Calculated properties

r2SCAN meta-GGA gives TiSi2 (Fddd) (C54 structure, axes b < a < c, in compression along [010], other stresses relaxed) a compressive true stress σ_true at 12% compressive strain of 49.3 GPa.